Computed values

Calculations on an In atom (bonded to 6 O at 2.13 to 2.22 Å; 6.2 Å into the bixbyite In2O3 from the interface) in a stack of a-Al₂O₃/bixbyite In₂O₃(001) with HSE06 (remark: one small model of the interface) yield an intrinsic-atomic-orbital (IAO) charge of In (ground state) of 1.22 e.

Calculations on a Zn atom (bonded to 4 O; 3.43 Å from the defect) at interstitial H (charge -1; as a hydroxyl; nearest metals Zn at 2.7 Å, Ga at 2.7 Å, Zn at 2.7 Å, In at 2.8 Å and In at 3.0 Å) in amorphous In-Ga-Zn oxide (In:Ga:Zn = 4:2:3) with HSE06 on r2SCAN geometries (remark: such values missed their lab check; a learned potential made the glass; metals trap two of the electrons, and in HSE06 such forms are almost never as stable as charge +1; includes a lasting rearrangement of the glass) yield a quadrupole coupling C_Q of ⁶⁷Zn of 16.6 MHz.

Calculations on a regular Si atom (as a self-trapping site) near the interface of monoclinic HfO2(001) on amorphous SiO2 (0.6 Å into the amorphous SiO2 from interface 1, at a site bonded to 4 O) with TASK (remark: one site in one model; a metastable level in HSE06; includes a wider rearrangement of the stack; the carrier is trapped on other atoms nearby; the same calculation in HSE06 missed its lab check) yield a transition level above valence band of monoclinic HfO2 (-1/-2) of 4.58 eV.

Calculations on the transition state of the gas-phase protolysis Ni(acac)2 + N2H4 → Ni(NH2NH)(acac) + Hacac (singlet path, step 1 of 2; Hacac: acetylacetone (enol), acac: acetylacetonate) with ωB97X-D3(BJ) (remark: spin-contaminated) yield a H-O distance (bond that the reaction forms) of 1.91 Å and a H-O Mayer bond order (bond that the reaction forms) of 0.07.